At the PBEsol level, YScIn2N4 [P2/m] shows a V/N of 12.6 Å^3/atom.

At the MACE-MPA-0 (machine-learned potential) level, CdIn2PbO6 [R3] shows a V/N of 13.8 Å^3/atom.